formula & symmetry & case & theory & remark & result \\
\hline
rhombohedral Zr$_{4}$Co$_{7}$Ge$_{3}$Si$_{3}$ & No. 160 & neutral v$_{\mathrm{Co}}$ center (6-fold site), 34 atoms per supercell & BEEF-vdW & doubtful: the average over energy may be far from the value at the Fermi level itself, and can even change the other way & density of states within about 0.4 eV of the Fermi level 0.546 states/eV per atom \\
Sc6O5 & C2/m & - & MS-PBEl & - & density of states within about 0.4 eV of the Fermi level 0.478 states/eV per atom \\
tetragonal Ca$_{2}$Pt$_{4}$Al$_{3}$Si & No. 115 & Sn$_{\mathrm{Al}}$ center (5-fold site), 1 out of 12 & DFT (PBEsol) & - & density of states within about 0.4 eV of the Fermi level 0.465 states/eV per atom \\
hexagonal Ru$_{5}$Ni$_{3}$ & No. 187 & Ag$_{\mathrm{Ru}}$ center (site 2 of 3), dopant: Ag, 5% & SCAN & - & density of states within about 0.4 eV of the Fermi level 1.166 states/eV per atom \\
gamma-vanadium dihydride & No. 225 & W$_{\mathrm{V}}$ center, 1 out of 16 & AM05 & - & density of states within about 0.4 eV of the Fermi level 0.509 states/eV per atom \\
trigonal Co$_{6}$Ni$_{7}$Cu & No. 156 & - & hybrid DFT (HSE06) & doubtful: the cell isn't fully relaxed & density of states within about 0.4 eV of the Fermi level 0.401 states/eV per atom; spin polarisation near the Fermi level -44.50 %; largest spin moment on one atom 2.142 μB \\
La3HfBi5 & P63/mcm & Pb substituting for Bi (7-fold site), 10% Pb & AM05 & - & density of states within about 0.4 eV of the Fermi level 0.404 states/eV per atom \\
cubic Ti$_{3}$Te & No. 223 & - & DFT (LDA) & - & density of states within about 0.4 eV of the Fermi level 1.395 states/eV per atom \\